Calculated properties

formula & space group & functional & result \\
\hline
RhYGe & Cmcm, No. 63 & r2SCAN & states at the Fermi level per eV per atom of its element (Y 4d) 0.54; states at the Fermi level per eV per atom of its element (Rh 4d) 0.25; states at the Fermi level per eV per atom of its element (Ge 4s) 0.021; states at the Fermi level per eV per atom of its element (Ge 4p) 0.19 \\
Hf3Ti2Zn3 & Immm & r2SCAN & resistivity times mean free path along worst axis 76.7 ×10⁻¹⁶ Ω m²; spin polarisation of current 10 % \\
Ca2PdAu3Al4 & P-4m2 & r2SCAN & nearest neighbours (Au–Al) 2.52 Å; nearest neighbours (Pd–Al) 2.53 Å; nearest neighbours (Ca–Au) 3.30 Å \\
C15H16IN3O5 & P-1, No. 2 & r2SCAN+rVV10 & mean Bader basin volume (C) 8.9 Å³; mean Bader basin volume (H) 5.8 Å³; mean Bader basin volume (O) 15.9 Å³; mean Bader basin volume (N) 12.4 Å³; mean Bader basin volume (I) 44.7 Å³ \\